DFT results

When conduction electrons in In2TeSe2 (I41md) is calculated with HSE06 + spin-orbit coupling, the S at carrier concentration 1e+18 cm⁻³ and T = 900 K is -442 μV/K, the S at carrier concentration 1e+19 cm⁻³ and T = 900 K is -252 μV/K and the S at carrier concentration 1e+20 cm⁻³ and T = 900 K is -116 μV/K.